Calculated properties

Rh5IrZn4 (No. 123)
functional: r2SCAN
volume-specific absorption cross-section σ_abs/V of a small sphere in H₂O (400–700 nm): 15 μm²/μm³
volume-specific absorption cross-section σ_abs/V of a small sphere in H₂O (700–1350 nm): 3.5 μm²/μm³

La2YAg3 (P4/mmm)
functional: r2SCAN
volume-specific absorption cross-section σ_abs/V of a small sphere in H₂O (400–700 nm): 28 μm²/μm³
volume-specific absorption cross-section σ_abs/V of a small sphere in H₂O (700–1350 nm): 7.3 μm²/μm³

Ni5Si2P3 (No. 61)
functional: r2SCAN
volume-specific absorption cross-section σ_abs/V of a small sphere in H₂O (400–700 nm): 14 μm²/μm³
volume-specific absorption cross-section σ_abs/V of a small sphere in H₂O (700–1350 nm): 4.8 μm²/μm³

La6RhIr (No. 163)
functional: r2SCAN
volume-specific absorption cross-section σ_abs/V of a small sphere in H₂O (400–700 nm): 22 μm²/μm³
volume-specific absorption cross-section σ_abs/V of a small sphere in H₂O (700–1350 nm): 5.2 μm²/μm³

LaZr2Pd9 (No. 123)
functional: r2SCAN
volume-specific absorption cross-section σ_abs/V of a small sphere in H₂O (400–700 nm): 8.5 μm²/μm³
volume-specific absorption cross-section σ_abs/V of a small sphere in H₂O (700–1350 nm): 1.7 μm²/μm³

HfTiNi2Cu2Ga2 (P-4m2)
functional: r2SCAN
volume-specific absorption cross-section σ_abs/V of a small sphere in H₂O (400–700 nm): 12 μm²/μm³
volume-specific absorption cross-section σ_abs/V of a small sphere in H₂O (700–1350 nm): 5.5 μm²/μm³

PdCu2Zn2 (No. 71)
functional: r2SCAN
volume-specific absorption cross-section σ_abs/V of a small sphere in H₂O (400–700 nm): 24 μm²/μm³
volume-specific absorption cross-section σ_abs/V of a small sphere in H₂O (700–1350 nm): 3.4 μm²/μm³

InTa2Te4 (No. 44)
functional: r2SCAN+rVV10
volume-specific absorption cross-section σ_abs/V of a small sphere in H₂O (400–700 nm): 8.9 μm²/μm³
volume-specific absorption cross-section σ_abs/V of a small sphere in H₂O (700–1350 nm): 2.5 μm²/μm³

TiAuSi2 (Cmcm)
functional: r2SCAN
volume-specific absorption cross-section σ_abs/V of a small sphere in H₂O (400–700 nm): 11 μm²/μm³
volume-specific absorption cross-section σ_abs/V of a small sphere in H₂O (700–1350 nm): 3.7 μm²/μm³

GdScGe (No. 139)
functional: r2SCAN
volume-specific absorption cross-section σ_abs/V of a small sphere in H₂O (400–700 nm): 16 μm²/μm³
volume-specific absorption cross-section σ_abs/V of a small sphere in H₂O (700–1350 nm): 4.5 μm²/μm³

V2CSb (No. 194)
functional: r2SCAN
volume-specific absorption cross-section σ_abs/V of a small sphere in H₂O (400–700 nm): 16 μm²/μm³
volume-specific absorption cross-section σ_abs/V of a small sphere in H₂O (700–1350 nm): 4.3 μm²/μm³

Y3GaAl2 (No. 164)
functional: r2SCAN
volume-specific absorption cross-section σ_abs/V of a small sphere in H₂O (400–700 nm): 12 μm²/μm³
volume-specific absorption cross-section σ_abs/V of a small sphere in H₂O (700–1350 nm): 2.7 μm²/μm³

Sc2GaS4 (No. 227)
functional: r2SCAN
volume-specific absorption cross-section σ_abs/V of a small sphere in H₂O (400–700 nm): 2.4 μm²/μm³
volume-specific absorption cross-section σ_abs/V of a small sphere in H₂O (700–1350 nm): 15 μm²/μm³

ε-tungsten hemicarbide
functional: r2SCAN
volume-specific absorption cross-section σ_abs/V of a small sphere in H₂O (400–700 nm): 12 μm²/μm³
volume-specific absorption cross-section σ_abs/V of a small sphere in H₂O (700–1350 nm): 5.1 μm²/μm³

Ni2Sn3 (P63/mmc)
functional: r2SCAN
volume-specific absorption cross-section σ_abs/V of a small sphere in H₂O (400–700 nm): 14 μm²/μm³
volume-specific absorption cross-section σ_abs/V of a small sphere in H₂O (700–1350 nm): 4.8 μm²/μm³

V4Ru5Ge (No. 123)
functional: r2SCAN
volume-specific absorption cross-section σ_abs/V of a small sphere in H₂O (400–700 nm): 7.2 μm²/μm³
volume-specific absorption cross-section σ_abs/V of a small sphere in H₂O (700–1350 nm): 3.9 μm²/μm³